compound, symmetry, system, method, remark, result
Al3Sc, #221, "off-stoichiometric, +0.2 at.% Sc", r²SCAN + dilute-defect thermodynamics, this method missed its lab check on diffusion in compounds, "effective diffusion activation energy at 300 °C, Al-site vacancy mechanism, E_f + Em 1.87 eV; total effective activation energy Q for diffusion by the Al antisite/vacancy defect pair at 300 °C, sum of formation and migration terms 9.78 eV; total effective activation energy Q for diffusion by the Sc antisite/vacancy defect pair at 300 °C, sum of formation and migration terms 1.93 eV; apparent activation energy for interstitial-mediated diffusion at 300 °C, Sc interstitial, formation plus migration 3.73 eV"
Pt2Al3, P-3m1, 0.2 at.% excess Al, RPBE + dilute-defect thermodynamics, the same calculation in r2SCAN missed its lab check on diffusion in compounds, "effective activation energy of Al vacancy diffusion along the c axis at 300 °C (formation + migration) 3.24 eV; Ea,eff for Al_i-mediated diffusion along [001] at 300 °C (formation + migration) 1.26 eV"
Al3Lu, #221, "off-stoichiometric, +0.2 at.% Lu", PBEsol + dilute-defect thermodynamics, the same calculation in r2SCAN missed its lab check on diffusion in compounds, "effective diffusion activation energy at 300 °C, Al-site vacancy mechanism, E_f + Em 1.74 eV; total effective activation energy Q for diffusion by the Lu antisite/vacancy defect pair at 300 °C, sum of formation and migration terms 1.80 eV; apparent activation energy for interstitial-mediated diffusion at 300 °C, Al interstitial, formation plus migration 2.72 eV"
Al3Nb, #139, "tetragonal D0_22, Nb excess of 0.2 at.%", PBEsol + dilute-defect thermodynamics, the same calculation in r2SCAN missed its lab check on diffusion in compounds, "effective activation energy of Al vacancy diffusion along the c axis at 300 °C (formation + migration) 2.76 eV; Ea = E_f + Em for diffusion along [001] mediated by Al antisite-vacancy pairs at 300 °C, effective value 12.82 eV; Ea = E_f + Em for diffusion along [001] mediated by Nb antisite-vacancy pairs at 300 °C, effective value 2.78 eV; Ea,eff for Al_i-mediated diffusion along [001] at 300 °C (formation + migration) 5.83 eV"
HfAl, Cmcm, 0.2 at.% excess Hf, PBEsol + dilute-defect thermodynamics, the same calculation in r2SCAN missed its lab check on diffusion in compounds; a lower path may exist, "effective Arrhenius activation energy at 300 °C for vacancy-mechanism diffusion along [010] via V_Al, vacancy formation included 6.85 eV; effective Arrhenius activation energy at 300 °C for vacancy-mechanism diffusion along [010] via V_Hf, vacancy formation included 5.43 eV; total effective activation energy Qb for diffusion parallel to the b axis by the Al antisite/vacancy defect pair at 300 °C, sum of formation and migration terms 7.56 eV; total effective activation energy Qb for diffusion parallel to the b axis by the Hf antisite/vacancy defect pair at 300 °C, sum of formation and migration terms 3.50 eV; effective diffusion activation energy parallel to b at 300 °C, divacancy mechanism, including formation and migration terms 6.80 eV; effective activation energy for diffusion via Hf interstitials along the b axis at 300 °C (formation + migration) 4.87 eV"
Al2Sc, #227, "off-stoichiometric, +0.2 at.% Sc", RPBE + dilute-defect thermodynamics, the same calculation in r2SCAN missed its lab check on diffusion in compounds, "effective diffusion activation energy at 300 °C, Al-site vacancy mechanism, E_f + Em 1.42 eV; effective diffusion activation energy at 300 °C, Sc-site vacancy mechanism, E_f + Em 3.58 eV; total effective activation energy Q for diffusion by the Al antisite/vacancy defect pair at 300 °C, sum of formation and migration terms 6.60 eV; total effective activation energy Q for diffusion by the Sc antisite/vacancy defect pair at 300 °C, sum of formation and migration terms 1.45 eV; effective activation energy for divacancy-mediated diffusion at 300 °C (formation + migration) 4.24 eV"
AlMo3, #223, "off-stoichiometric, +0.2 at.% Mo", RPBE + dilute-defect thermodynamics, the same calculation in r2SCAN missed its lab check on diffusion in compounds, "effective diffusion activation energy at 300 °C, Al-site vacancy mechanism, E_f + Em 5.74 eV; effective diffusion activation energy at 300 °C, Mo-site vacancy mechanism, E_f + Em 4.69 eV; total effective activation energy Q for diffusion by the Al antisite/vacancy defect pair at 300 °C, sum of formation and migration terms 8.19 eV; total effective activation energy Q for diffusion by the Mo antisite/vacancy defect pair at 300 °C, sum of formation and migration terms 5.44 eV; apparent activation energy for interstitial-mediated diffusion at 300 °C, Al interstitial, formation plus migration 7.75 eV; apparent activation energy for interstitial-mediated diffusion at 300 °C, Mo interstitial, formation plus migration 7.14 eV"
Ni2Al3, P-3m1, 0.2 at.% excess Ni, RPBE + dilute-defect thermodynamics, the same calculation in r2SCAN missed its lab check on diffusion in compounds, effective activation energy of Al vacancy diffusion along the c axis at 300 °C (formation + migration) 3.15 eV; effective activation energy of Ni vacancy diffusion along the c axis at 300 °C (formation + migration) 3.62 eV
Al2Ti, Cmmm, "0.2 at.% excess Al, with the a axis shorter than b", PBEsol + dilute-defect thermodynamics, the same calculation in r2SCAN missed its lab check on diffusion in compounds, "Ea^eff (V_Al, a axis, 300 °C), formation + migration 3.17 eV; Ea^eff (V_Ti, a axis, 300 °C), formation + migration 3.04 eV; Arrhenius activation energy of Da for the Al antisite-vacancy pair at 300 °C, including defect formation and migration 2.83 eV; Arrhenius activation energy of Da for the Ti antisite-vacancy pair at 300 °C, including defect formation and migration 5.47 eV; apparent activation energy of a-axis diffusion by the Al interstitial mechanism at 300 °C, including defect formation and migration 3.59 eV"